When a B–Sc defect pair (BAl–ScAl) in w-aluminium nitride (charge 0) is calculated with r²SCAN (remark: such values missed their lab check), the initial-state N 1s BE shift vs. pristine bulk (one atom at 3.4 Å from the defect center, lower-valued of 2 distinct environments there) is -0.21 eV, the N 1s BE shift vs. defect-free bulk in the initial-state approximation (single atom 3.4 Å from the defect centre, higher-valued of 2 environments at this distance) is 0.36 eV and the initial-state N 1s BE shift vs. pristine bulk (one atom, 3.5 Å from defect center) is -0.27 eV.